Simulation summary

When the reaction O-H* + Si(nPr)Cl3 → O-Si(nPr)Cl2* + HCl (first ligand exchange) on monoclinic HfO2(-111) ALD starting surface with 2.3 terminal hydroxyls and 2.3 bridging hydroxyls (OH) per nm² (surface cell area 1.31 nm²) is calculated with RPBE//r²SCAN+rVV10 (remark: not checked against measurements), the reaction energy (from the separated reactants to the separated products) is -0.04 eV, the reaction energy (from the separated reactants to the separated products, at the best site found) is 0.28 eV, the reaction energy (from the separated reactants to the adsorbed products, before desorption) is -0.02 eV and the desorption energy of the gaseous product is -0.02 eV.
We ran r²SCAN on r²SCAN+rVV10 geometries on the reaction Si-H + H2 → Si-H + H2 of one molecule with one Si-H bond in hydrogenated amorphous silicon, with 10% H (modelled as H12Si108) (mean over 3 typical bonds) (remark: the same calculation in r2SCAN+rVV10 missed its lab check on reaction energies; a learned potential made the glass; some cells of the glass have a lower form; an exchange, so it measures only a rearrangement of the glass) and found that its reaction energy (from the free gas and the empty glass, with the by-product removed to the gas, negative if favourable) is 0.00 eV.
When CHCO* → CCO* + H* on Cu(111) is calculated with optB88-vdW//rev-vdW-DF2 (remark: not checked against measurements), the reaction energy (each species adsorbed separately) is 0.03 eV.
When CH3N(CH2)CH2* → CH3N(CH)CH2* + H* on Mo(110) is calculated with optB88-vdW//rev-vdW-DF2 (remark: not checked against measurements), the reaction energy (each species adsorbed separately) is -0.37 eV.
We ran optB88-vdW//rev-vdW-DF2 on the reaction SiCl3OCH(CH2N(CH3)2)(CH3)* → SiCl2OCH(CH2N(CH3)2)(CH3)* + Cl* on Si-terminated NiSi2(111) (remark: not checked against measurements) and found that its reaction energy (each species adsorbed separately) is -0.91 eV.
We ran r²SCAN+rVV10//rev-vdW-DF2 on the reaction Ru(EtCp)2* + H* → Ru(EtCp)* + EtCpH* on Ru(0001) (EtCpH: 1-ethylcyclopentadiene) (remark: this method puts whole depositions too far uphill) and found that its reaction energy (each species adsorbed separately) is -1.63 eV.
When the reaction SiCl2I* → SiCl2* + I* on Si-terminated ZrSi2(021) (axes c < a < b) is calculated with RPBE//rev-vdW-DF2 (remark: not checked against measurements), the reaction energy (each species adsorbed separately) is -0.93 eV.
When the reaction N2H4* → 2 NH2* on Ir(111) precovered with 3.9 NH per nm² (1.03 nm² cell) is calculated with optB88-vdW//rev-vdW-DF2 (remark: not checked against measurements; the layer has a lower arrangement that the search missed; the search may have missed a lower arrangement of the layer), the reaction energy (each species adsorbed separately) is -0.79 eV.